DFT results

Calculations on MoVSeTe3 [P3m1, trigonal] with rev-vdW-DF2 yield a lattice constant a of 3.490 Å and a lattice constant c of 13.61 Å. Calculations on a neutral Hf-site vacancy (VHf) (site 1 of 2) in ordered Hf0.5Zr0.5N [P-3m1, trigonal] (36-atom supercell) with GGA-PBEsol yield a density of states within about 0.4 eV of the Fermi level of 0.273 states/eV per atom.